Simulation summary

Q: What does transition-state theory on rev-vdW-DF2//r²SCAN+rVV10 give for the reaction Ru(tmm)(CO)3 → Ru(tmm)(CO)2* + CO (Ru(tmm)(CO)3 = tricarbonyl(trimethylenemethane)ruthenium) at a full inhibitor layer of pivalic acid (bound by tBuCOOH + OH* → C5H9O2* + H2O; 2.8 per nm²), less one molecule per cell, on amorphous SiO2 surface bearing 4.1 OH groups per nm² (1.45 nm² slab cell, gas phase at 10 Pa) (remark: not checked against measurements; one patch of a glass that a learned potential made; the slab has a lower form; with estimated vibrations)?
A: The log10 of the net rate per site in s⁻¹, ignoring competing reactions (150 °C) is -17.6, the log10 of the net rate per site in s⁻¹, ignoring competing reactions (250 °C) is -14.6 and the log10 of the net rate per site in s⁻¹, ignoring competing reactions (350 °C) is -12.5.